Calculated properties

1. monoclinic hafnia [P21/c], Ba_Hf–Ta_Hf complex, charge 0, spin 1/2, about C1 symmetry, nucleus: Ba with 8 O at 2.41 to 3.28 Å, part of the defect, 4.42 Å from the atom with the most spin: r2SCAN on HSE06 geometries (remark: this charge is never the stable one; the isotropic part lacks core polarization) isotropic ¹³⁷Ba hyperfine coupling a 93.1 MHz, anisotropic ¹³⁷Ba hyperfine parameter b (A∥ = a + 2b) 30.2 MHz